Simulation summary

At the CHGNet 0.3.0 (machine-learned potential) level, BaMnPtO6 (P312, No. 149) (remark: without LO-TO splitting) shows a highest-frequency Γ mode without LO–TO splitting of 536 cm⁻¹. According to Stillinger-Weber (force field), Cd2Zn2Se3Te (R3m, No. 160) (remark: without LO-TO splitting) has a highest-frequency Γ mode without LO–TO splitting of 307 cm⁻¹. According to DFT-PBEsol, Ta4WC5 (C2/m) (remark: without LO-TO splitting) has a highest-frequency Γ mode without LO–TO splitting of 678 cm⁻¹. According to DFT-PBEsol, CoCu2Al4 (C2/m) (remark: without LO-TO splitting) has a highest-frequency Γ mode without LO–TO splitting of 410 cm⁻¹. According to DFT-PBEsol, Ga7Al3 (C2/m, No. 12) (remark: without LO-TO splitting) has a highest-frequency Γ mode without LO–TO splitting of 225 cm⁻¹. According to DFT-PBEsol, AgAlTe2 (Pmn21) (remark: without LO-TO splitting) has a highest-frequency Γ mode without LO–TO splitting of 349 cm⁻¹. According to PET-OMAD-S (machine-learned potential), TiTaPtAl3 (Amm2, No. 38) (remark: without LO-TO splitting) has a highest-frequency Γ mode without LO–TO splitting of 364 cm⁻¹. At the PET-OMat-S+D3(BJ) (machine-learned potential) level, TaRuFeAl (F-43m, No. 216) (remark: without LO-TO splitting) shows a highest-frequency Γ mode without LO–TO splitting of 328 cm⁻¹. At the SevenNet-0 (machine-learned potential) level, CoCu5Al (I4mm) (remark: without LO-TO splitting) shows a highest-frequency Γ mode without LO–TO splitting of 327 cm⁻¹. According to PET-OMAD-S+D3(BJ) (machine-learned potential), Sn4PtS5Se5 (Cm, No. 8) (remark: without LO-TO splitting) has a highest-frequency Γ mode without LO–TO splitting of 306 cm⁻¹. At the PET-OMat-S (machine-learned potential) level, TiTaW2 (Imm2, No. 44) (remark: without LO-TO splitting) shows a highest-frequency Γ mode without LO–TO splitting of 243 cm⁻¹. According to PET-MAD-S 1.6 (machine-learned potential), Zr5Zn4Ga (P4/mmm, No. 123) (remark: without LO-TO splitting) has a highest-frequency Γ mode without LO–TO splitting of 208 cm⁻¹. At the DFT-PBEsol level, InAl3P2Sb2 (R3m, No. 160) (remark: without LO-TO splitting) shows a highest-frequency Γ mode without LO–TO splitting of 423 cm⁻¹. According to DFT-PBEsol, PbTi2O5 (Pmmn, No. 59) (remark: without LO-TO splitting) has a highest-frequency Γ mode without LO–TO splitting of 858 cm⁻¹. According to DFT-PBEsol, K2AuAgO4 (Amm2, No. 38) (remark: without LO-TO splitting) has a highest-frequency Γ mode without LO–TO splitting of 594 cm⁻¹. According to DFT-PBEsol, Y5TiN6 (C2/m, No. 12) (remark: without LO-TO splitting) has a highest-frequency Γ mode without LO–TO splitting of 584 cm⁻¹. According to PET-OMat-S (machine-learned potential), Cs2LiSb (Cmcm) (remark: without LO-TO splitting) has a highest-frequency Γ mode without LO–TO splitting of 420 cm⁻¹. At the DFT-PBEsol level, Ta5Ru6Cu (Immm, No. 71) (remark: without LO-TO splitting) shows a highest-frequency Γ mode without LO–TO splitting of 220 cm⁻¹. At the PET-MAD-S 1.6 (machine-learned potential) level, NbMo3 (R-3m) (remark: without LO-TO splitting) shows a highest-frequency Γ mode without LO–TO splitting of 225 cm⁻¹. According to DFT-PBEsol, W2MoVO8 (Cmmm, No. 65) (remark: doubtful; without LO-TO splitting) has a highest-frequency Γ mode without LO–TO splitting of 738 cm⁻¹. At the DFT-PBEsol level, PtCu4Ga (P-3m1, No. 164) (remark: without LO-TO splitting) shows a highest-frequency Γ mode without LO–TO splitting of 236 cm⁻¹. At the DFT-PBEsol level, Ru2O5 (C2/m, No. 12) (remark: without LO-TO splitting) shows a highest-frequency Γ mode without LO–TO splitting of 805 cm⁻¹. At the EAM (force field) level, Au4Cu (I4/m, No. 87) (remark: without LO-TO splitting) shows a highest-frequency Γ mode without LO–TO splitting of 154 cm⁻¹. At the PET-MAD-S 1.6 (machine-learned potential) level, FrRb2Br3 (P-3m1, No. 164) (remark: without LO-TO splitting) shows a highest-frequency Γ mode without LO–TO splitting of 96 cm⁻¹.